Computed values

According to PET-OMat-S (machine-learned potential), ordered Sn0.5Ge0.125Si0.375 in R3m (+0.5% biaxial strain in the (0001) plane) has an energy relative to the unstrained cell of 0.290 meV/atom and a mean in-plane stress, positive in tension of 0.332 GPa.